VSn2S2Te2Se2 (C2/m) / PBEsol+SOC / mean density of states in a window of roughly ±0.2 eV centred on EF: 0.525 states/eV per atom / largest atomic spin magnetic moment: 0.973 Bohr magnetons / magnitude of the largest atomic orbital magnetic moment: 0.043 Bohr magnetons